Simulation summary

## wurtzite AlN [P63mc], Ti on Al's site next to Zr on Al's site, charge -2
DFT (r2SCAN) results
remark: such values missed their lab check
ΔEB(N 1s) w.r.t. perfect bulk (initial-state approx., 1 atom, 1.6 Å from defect center): -1.93 eV
ΔEB(N 1s) w.r.t. perfect bulk (initial-state approx., 1 atom, 2.0 Å from defect center): -1.05 eV
initial-state contribution to the N 1s XPS binding-energy shift from the pristine crystal, averaged over 2 atoms 2.8 Å from the defect centre: -1.50 eV
ΔEB(N 1s) w.r.t. perfect bulk (initial-state approx., 1 atom, 2.9 Å from defect center): -1.19 eV
ΔEB(N 1s) w.r.t. perfect bulk (initial-state approx., 1 atom, 3.0 Å from defect center): -1.19 eV
ΔEB(N 1s) w.r.t. perfect bulk (initial-state approx., 1 atom, 3.6 Å from defect center): -1.27 eV